Computed values

compound & symmetry & case & functional & remark & result \\
\hline
breaking of the Mo-O bond in a cluster model of MoO$_3$, MoO$_2$(OH)-OMoO$_2$OH, by aqueous H$_2$O$_2$ along a pathway that preserves the latter's O-O bond & - & 3 additional explicit H₂O, etchant at 1 mol L⁻¹, path starting with binding of the new group at the metal center & ωB97M-V/SMD//B3LYP-D4 & this method missed its lab check; no saddle was found, so a constrained structure stands in for it; includes the metal's uptake of water; the metal may hold too few waters; forms with a further bridge, which can be much lower, were left out & electronic energy of transition state 1 (molybdenum–oxygen bond formation) referenced to the infinitely separated reactants -42.3 kJ/mol \\
hydrogenated a-SiCN containing 39 atom % H (Si$_{36}$N$_{22}$C$_{28}$H$_{54}$ supercell) & - & reaction Si-N + H2 → Si-H + H-N of one molecule with one Si-N bond, at the bond with the lowest-energy activated complex found & rev-vdW-DF2 on r2SCAN+rVV10 geometries & barely checked against measurements; the glass is a bond-switching model; probably about 0.2 eV too low, to judge by coupled cluster on molecules; the attacked bond doesn't fully break & E$_{act}$ with respect to the molecule's most favorable state next to the bond 1.66 eV \\
a-SiO$_2$ with a surface OH coverage of 4.1 per nm² & - & reaction O-H* + RuO4 → O-RuO3(OH)* at a full inhibitor layer of (dimethylamino)trimethylsilane (bound by SiMe3(NMe2) + H* → SiC3H9* + C2H7N; 2.8 per nm²), slab cell with a surface area of 1.45 nm² & HSE06-D3(BJ)//r2SCAN+rVV10 & not checked against measurements; one patch of a glass that a learned potential made; the slab has a lower form & E$_{TS}$ − E(separated reactants) 1.68 eV; activation energy from the adsorbed state 2.09 eV; shift of the transition-state energy by the inhibitor, inhibited less uninhibited surface, each at its best site 0.88 eV; adsorbed-product state energy with respect to the isolated reactants 1.47 eV \\
cyclo[C(O)CCHCHCH] adsorbed on Cu(111) & - & - & optB88-vdW//rev-vdW-DF2 & the same calculation in rev-vdW-DF2 missed its lab check & formation energy w.r.t. H$_2$O(g) + CH$_4$(g) + H$_2$(g) 7.38 eV \\
hydrogen interstitial defect in amorphous In-Ga-Zn oxide of metal composition In:Ga:Zn = 5:1:6 & - & realization no. 5 of the 162-atom cell & HISS + transition-state theory with r2SCAN prefactors & a learned potential made the glass; the activation energy is too high, to judge by measurements & activation energy E$_a$ for diffusion of the defect with charge +1 between 100 and 400 °C 1.03 eV; log10 of the pre-exponential factor of the diffusion coefficient in cm²/s, q = +1, from 100 to 400 °C -1.7 \\
Hf(NMe2)4 adsorbed on bare Ti(0001) & - & coverage 0.84 per nm², intact & rev-vdW-DF2 & the program warned about an electronic state; may include a change of the slab's magnetic state; at best metastable, as a reacted form is lower in r2SCAN+rVV10 & shortest bond from adsorbate Hf to surface Ti 2.92 Å \\
reaction AlH(Cp)* → AlH* + (Cp)* on Al/Ir-terminated IrAl(110) & - & - & harmonic transition-state theory on rev-vdW-DF2 & this method missed its lab check on barriers; only an estimate, as no saddle converged & decadic logarithm of the forward rate coefficient in s⁻¹ at 200 °C 5.6; decadic logarithm of the forward rate coefficient in s⁻¹ at 300 °C 7.0; decadic logarithm of the forward rate coefficient in s⁻¹ at 400 °C 8.0; log10 of the reverse reaction rate per site in s⁻¹ at unit coverages and 300 °C 7.7 \\
polar Pca2₁ ZrO$_2$ containing Sb on 12.5% of cation sites together with compensating O-site vacancies on 3.12% of O sites & - & stress-free, one Zr$_{28}$Sb$_4$O$_{62}$ SQS, monodomain, 1 = long axis, 3 = polarization direction with fluorite as the nonpolar reference & LDA & not checked against measurements; uncertain, as one strain is very soft; functionals disagree widely & d33 -3.7 pm/V \\
gaseous WF5(NHtBu) & - & name: (tert-butylamido)pentafluorotungsten & ωB97M-V//ωB97X-D3(BJ) & not checked against measurements & ionization energy without geometry relaxation 10.36 eV; E(neutral) − E(anion) with both at the neutral equilibrium geometry 2.30 eV; electron affinity (adiabatic) 2.76 eV; anion VDE 3.27 eV \\
GaN, layered hexagonal, buckling suppressed by constraint, Gd dopant on 25% of cation sites & - & stress-free, Ga$_{36}$Gd$_{12}$N$_{48}$ SQS supercell, one configuration & LDA & not checked against measurements & energy relative to the wurtzite phase 318.4 meV per formula unit \\
a Ga vacancy near the interface of Al2O3 on GaN(0001) & - & 1.6 Å into the GaN from interface 2, the N face, (000-1), of GaN against Al2O3, at a site bonded to 4 N, Fermi level at the VBM of GaN, against α-Ga & HSE06 & one site in one model; not converged with the cell's size; a hybrid's energy for a metal is a doubtful reference; not checked against measurements & formation energy of the defect with charge q = -3 13.45 eV \\
single Mo adatom on one pseudomorphic layer of Co grown on Ru(0001) & - & - & r2SCAN+rVV10 & not checked against measurements; a lower route may have been missed; the adatom is metastable, as it's lower once it enters or rearranges the surface; it may sink or react before it hops; it's partly embedded in the top layer; the program warned about an electronic state; the added element's arrangement is assumed & adatom migration barrier for hopping in the most favourable direction 0.892 eV; E$_a$ (exchange mechanism, adatom with surface atom) 0.662 eV \\
Ta2N & P-3m1 & (10-11) top surface, current along [-12-10], single crystal with fully diffuse surfaces & r2SCAN + a Boltzmann size-effect model & not checked against measurements; its bulk resistivity comes from a calculation that missed its lab check & film resistivity ρ at t = 5 nm, T = 295 K 35.5 μΩ cm; film resistivity ρ at t = 10 nm, T = 295 K 28.6 μΩ cm; film resistivity ρ at t = 20 nm, T = 295 K 25.2 μΩ cm \\
Mo-for-Ni substitution in amorphous Ni$_{50}$Ta$_{50}$ & - & average over sites & RPBE on r2SCAN geometries & not checked against measurements; a learned potential made the glass; only 1 site gave a value; sites were chosen for an easy hop of the host's atom & migration barrier into a neighboring Ni vacancy 2.05 eV \\
OH-terminated amorphous Al$_2$O$_3$ (7.2 OH/nm²) & - & reaction O-H* + HfCl4 → O-HfCl3* + HCl (first ligand exchange), lateral cell area of 1.11 nm² & RPBE//r2SCAN+rVV10 & r2SCAN+rVV10 missed its lab check on barriers; one patch of a glass that a learned potential made; other bonds change too; the saddle may be that of another motion & activation barrier relative to the adsorbed state 0.63 eV; saddle-point energy relative to the separated reactants 0.20 eV; barrier for the back reaction out of an intermediate 0.09 eV; energetic span of the reaction path, desorption included (largest rise from any state to a later one) 0.63 eV \\
interstitial H in amorphous In-Ga-Zn oxide (In:Ga:Zn = 4:2:3) & - & 168-atom sample no. 1 & HSE06 + transition-state theory with r2SCAN prefactors & a learned potential made the glass; the activation energy is too high, to judge by measurements; the highest saddle's energy is only estimated & activation energy E$_a$ for diffusion of the defect with charge +1 between 100 and 400 °C 1.57 eV; log10 of the pre-exponential factor of the diffusion coefficient in cm²/s, q = +1, from 100 to 400 °C -0.1 \\
Si$_{0.5}$Ge$_{0.5}$(100)-(2×1) with one H per dimer atom & - & etch step (*Ge)2SiH2 + H(g) → (*Ge)SiH3 + *Ge• (H• breaking the Si-Ge back bond, from the Si side; once the site has reacted with 1 H2), one Si at the site coordinated before the step to H at 1.49 and 1.49 Å and Ge at 2.38 and 2.38 Å, 1.22 nm² simulation cell & HSE06-D3(BJ)//r2SCAN+rVV10 with a ωB97M-V cluster correction & not checked against measurements; one random arrangement of the alloy & energy of reaction, separated reactants to product -1.28 eV \\
decomposition of adsorbed CH$_2$CC to adsorbed CH$_2$ and adsorbed C2 on the Mo(111) surface & - & - & r2SCAN+rVV10//rev-vdW-DF2 & the same calculation in rev-vdW-DF2 missed its lab check & E$_a$ from the adsorbed reactant 0.81 eV \\
cubic diamond (C) & - & boron on a lattice site, neutral charge state, 1 unpaired electron, defect concentration 1 × 10²⁰ cm⁻³, T = 300 K, RTA & HSE06 (partly with r2SCAN force constants) + T-matrix and Boltzmann transport & the same calculation in r2SCAN missed its lab check; leaves out scattering by the defect's spin or reorientation; the change in the bonds probably reaches beyond the atoms calculated; rough, as its electronic state depends on the k-points; the force constants are rough & frequency below which phonons carry 50% of the heat 9.4 THz; MFP at the 50% point of the phonon thermal conductivity accumulation function 740 nm \\
one Cu adatom on free-standing monolayer h-BN with a Stone-Wales defect & - & adsorption from the upper side, relaxed & r2SCAN+rVV10 & this method missed its lab check; the atom heals the defect & atom height above the monolayer mid-plane 2.00 Å \\
gas-phase reaction Y(hfac)3 → Y(hfac)2 + hfac & - & hfac: hexafluoroacetylacetonato & ωB97M(2)//PBE0-D3(BJ) & not checked against measurements & reaction enthalpy for bond cleavage at 298 K 498.0 kJ/mol \\
the reaction WF6(g) + 7/2 SiH4(g) → WSi2(s) + 3/2 SiF4(g) + 7 H2(g) & - & - & RPBE//rev-vdW-DF2 & this method missed its lab check, putting depositions too far uphill & electronic contribution to the reaction energy -5.39 eV; free energy change of the reaction at 200 °C, 1 bar of each gas -7.46 eV; free energy change of the reaction at 300 °C, 1 bar of each gas -7.85 eV; free energy change of the reaction at 400 °C, 1 bar of each gas -8.25 eV \\
β-Ga$_2$O$_3$(100) slab in vacuum (6 cation layers, bulk space group C2/m) & - & indexing cell 12.2 × 3.0 × 5.8 Å, surface cell 2×1, H$_2$O coverage per face: 4 per 35 Å² & r2SCAN+rVV10 & not checked against measurements; some molecules are loosely bound and turn easily; sensitive to the arrangement of H & absolute vacuum-level difference between the two surfaces 0.01 eV; ionization energy shift with respect to the bare film (referenced to the bulk band edge, average of both faces) -0.61 eV \\
OH⁻-induced splitting of the Si–N bond of the water-solvated silicon nitride cluster Si(NHSiH$_3$)(NH$_2$)$_2$-NH$_2$ & - & extra explicit waters: 3, etchant: 1 M, mechanism: associative & DLPNO-CCSD(T)/CBS//B3LYP-D4 plus ωB97M-V/SMD solvation & this method missed its lab check; ωB97M-V's Si-N barriers are far below those from measured etch rates & activation free energy at 25 °C (largest rise from the reactants or any earlier minimum) 66.7 kJ/mol; log10 of the per-bond transition state theory rate in s⁻¹ at 25 °C in 1 M etchant 1.1 \\